Simulation summary

formula	space group	theory	result
Mg₃TeO₆	R-3	r2SCAN	average Bader volume of Mg 4.9 Å3; average Bader volume of Te 8.2 Å3; average Bader volume of O 14.6 Å3
Pd₆Ca₂As₃	P-62m	r2SCAN	average Bader volume of Ca 13.4 Å3; average Bader volume of Pd 19.5 Å3; average Bader volume of As 19.9 Å3